- Zn–InGaP2 (001) interface: r²SCAN with HSE06 band edges (remark: this method failed a lab check: a barrier's change between two contacts on one III–V crystal; this method failed a lab check: a barrier's change between two nitrides or other such compounds on Si or Ge) n-type Schottky barrier 0.89 eV, p-type Schottky barrier 0.84 eV
- PdCoO2 on AlGaN2(000-1): r²SCAN with HSE06 band edges (remark: this method failed its lab check) n-type Schottky barrier 2.45 eV, p-type Schottky barrier 1.74 eV
- C49-TiSi2–Si (111) interface, with interfacial Mo: r²SCAN with HSE06 band edges (remark: this method failed its lab check) n-type Schottky barrier 0.48 eV, p-type Schottky barrier 0.64 eV
- orthorhombic Ag3Sn (001) contact on tetragonal CuBSe2 (110): r²SCAN+rVV10 with HSE06 band edges (remark: this method failed a lab check: a barrier's change between two metals on one substrate) n-type Schottky barrier 1.52 eV, p-type Schottky barrier 0.82 eV
- hexagonal PtSb (10-10) contact on cubic antiperovskite K3OI (100): r²SCAN+rVV10 with HSE06 band edges (remark: this method failed a lab check: a barrier's change between two metals on one substrate) n-type Schottky barrier 0.17 eV, p-type Schottky barrier 2.19 eV
- Cl interstitial at the NiSi(001)/Si(001) interface, sheet concentration of 1.12×10¹⁴ atoms/cm²: r2SCAN (remark: another sort of site lies lower; an idealized interface; this method failed its lab check) electron Schottky barrier height 0.54 eV, p-type Schottky barrier height 0.24 eV
- Sc5Sn3–InP (001) interface: r²SCAN with HSE06 band edges (remark: this method failed its lab check) n-type Schottky barrier 0.18 eV, p-type Schottky barrier 1.16 eV
- HfSi2–Si (001) interface, with interfacial S: r²SCAN with HSE06 band edges (remark: this method failed its lab check) n-type Schottky barrier 0.36 eV, p-type Schottky barrier 0.76 eV
- NiSi–N-terminated diamond (001) interface: r²SCAN with HSE06 band edges (remark: this method failed its lab check) n-type Schottky barrier 3.04 eV, p-type Schottky barrier 2.26 eV
- Al(111) on Pb-ended PbTiO3(100) (tetragonal perovskite structure): r²SCAN+rVV10 with HSE06 band edges n-type Schottky barrier 0.70 eV
- Ni3B–α-Ga2O3 (0001) interface: r²SCAN with HSE06 band edges (remark: this method failed its lab check) n-type Schottky barrier 0.81 eV, p-type Schottky barrier 3.81 eV
- VN on ZnS(110): r²SCAN with HSE06 band edges (remark: this method failed a lab check: a barrier's change between two contacts on one III–V crystal; this method failed a lab check: a barrier's change between two nitrides or other such compounds on Si or Ge) n-type Schottky barrier 1.39 eV, p-type Schottky barrier 1.97 eV